Simulation summary

With DFT-PBE, we obtain for the O4 Ta1 Ti1(010) surface (Cmmm, No. 65) (slab thickness = 10.2 Å) a mean distance to the nearest neighbour of 1.968 Å, a distance between the film's outermost nuclei of 9.440 Å and a shortest distance between two atoms of 1.874 Å.
With DFT-PBEsol, we obtain for the Pt2Mo-type VNi2(001) surface (slab thickness = 11.3 Å) a mean distance to the nearest neighbour of 2.479 Å, a distance between the film's outermost nuclei of 9.924 Å and a shortest distance between two atoms of 2.476 Å.
With DFT (r2SCAN), we obtain for the Cd1 Mg1 O4 Zn2(010) surface (Amm2, No. 38) (slab thickness = 11.8 Å) a mean distance to the nearest neighbour of 1.946 Å, a distance between the film's outermost nuclei of 10.66 Å and a shortest distance between two atoms of 1.886 Å.
With DFT (r2SCAN), we obtain for a sheet of Zr3PtSeS7 a mean distance to the nearest neighbour of 2.485 Å, a height between the outermost atoms of 3.081 Å, a lattice constant a of 7.280 Å, a lattice constant b of 12.53 Å, a mean distance from Pt to its 6 nearest neighbours of 2.466 Å and a mean distance from Zr to its 6 nearest neighbours of 2.583 Å.
Calculations on the orthorhombic platinum silicide(100) surface (Pnma, No. 62) (slab thickness = 11.3 Å) with DFT-PBE yield a mean distance to the nearest neighbour of 2.412 Å, a distance between the film's outermost nuclei of 10.32 Å and a shortest distance between two atoms of 2.361 Å.
Calculations on the Cs2 Rb2 S3 Se3(010) surface (Cm, No. 8) (slab thickness = 11.9 Å) with DFT-PBE yield a mean distance to the nearest neighbour of 2.715 Å, a distance between the film's outermost nuclei of 11.70 Å and a shortest distance between two atoms of 2.081 Å.
With DFT-PBEsol, we obtain for the (001) surface of Ni3Sn2Sb2 (C2/m) (10.2 Å film) a mean distance to the nearest neighbour of 2.543 Å, a distance between the film's outermost nuclei of 8.326 Å and a shortest distance between two atoms of 2.449 Å.
Calculations on the ordered CdSe0.5Te0.5(11-20) surface (P3m1, No. 156) (slab thickness = 6.8 Å) with DFT-PBE yield a mean distance to the nearest neighbour of 2.684 Å, a distance between the film's outermost nuclei of 5.081 Å and a shortest distance between two atoms of 2.608 Å.
With DFT-PBE, we obtain for a sheet of Al5GaSe6 a mean distance to the nearest neighbour of 2.469 Å, a height between the outermost atoms of 4.907 Å, a lattice constant a of 6.551 Å, a mean distance from Ga to its 4 nearest neighbours of 2.523 Å and a mean distance from Al to its 4 nearest neighbours of 2.496 Å.
Calculations on the (110) surface of TiTaNbC3 (I4mm) (4.4 Å film) with DFT-PBE yield a mean distance to the nearest neighbour of 2.146 Å, a distance between the film's outermost nuclei of 2.289 Å and a shortest distance between two atoms of 2.133 Å.
Calculations on a nanosheet of Al1 Cd1 In1 S4 (R3m, No. 160) (1 ML) with PBE+D3(BJ) yield a mean distance to the nearest neighbour of 2.376 Å, a height between the outermost atoms of 9.515 Å and a lattice constant a of 3.837 Å.
With PBE+D3(BJ), we obtain for a nanosheet of Bi1 Sb1 Te3 (R3m, No. 160) (1 ML) a mean distance to the nearest neighbour of 3.051 Å, a height between the outermost atoms of 7.500 Å and a lattice constant a of 4.290 Å.